Simulation summary

Task: estimate the r2SCAN+rVV10 on rescaled rev-vdW-DF2 geometries result for one Nb atom filling a single Ru vacancy in the uppermost plane of the Al/Ru-terminated RuAl (110) facet (remark: the same calculation in rev-vdW-DF2 missed its lab check on pure metals; the slab may have a lower magnetic state).
Answer: substitution energy of Nb for Ru relative to bulk Nb and bulk Ru -0.06 eV and ΔE_seg (this site minus the equivalent site at 4.2 Å depth) -0.54 eV

Task: estimate the r2SCAN+rVV10 on rescaled rev-vdW-DF2 geometries result for Zr in place of one Ni atom 4.3 Å below the Al-terminated NiAl(100) surface (remark: the same calculation in rev-vdW-DF2 missed its lab check on pure metals; the clean slab may be magnetic).
Answer: E_f(Zr_Ni) vs. solid Zr and FM bulk Ni 3.11 eV

Task: estimate the rev-vdW-DF2 result for Ge_Ti defect at a depth of 4.6 Å in Si/Ti-terminated C54-TiSi2(131) (axis convention a < b < c) (remark: this method missed its lab check on pure metals).
Answer: substitution energy of Ge for Ti relative to bulk Ge and bulk Ti 3.94 eV

Task: estimate the RPBE on rescaled rev-vdW-DF2 geometries result for Pd in place of one Ta atom 0.6 Å below the N-terminated ε-TaN(10-11) surface (remark: the same calculation in rev-vdW-DF2 missed its lab check on pure metals).
Answer: substitution energy of Pd for Ta relative to bulk Pd and bulk Ta 1.37 eV